compound, space group, case, theory, remark, surface formation energy [J/m2]
BaCa6, R-3, "(10-10)-oriented surface, thickness t = 14.2 Å", PET-MAD-S 1.6 (machine-learned potential), -, 0.49
EuFe2Si2, I4/mmm, "(101) surface, 7.3 Å film", HSE06, doubtful: it includes the strain energy of another functional's geometry, 1.12
MgPb4Se5, C2/m, "(100)-oriented surface, thickness t = 18.3 Å", r2SCAN, -, 0.37
In2Pd8Zn, C2/m, "(110)-oriented surface, thickness t = 7.8 Å", r2SCAN, -, 1.55
NiF3, R-3, "(11-20) surface, 7.2 Å film", HISS, doubtful: it includes the strain energy of another functional's geometry, 0.14
high-pressure O3U, -, "(100)-oriented surface, thickness t = 10.4 Å", r2SCAN+rVV10, -, 0.98
SeTi2, C2/m, "(100)-oriented surface, thickness t = 6.9 Å", r2SCAN, -, 1.03
AgPd2Zr, P4/mmm, "(110)-oriented surface, thickness t = 9.7 Å", HSE03, doubtful: it includes the strain energy of another functional's geometry, 1.31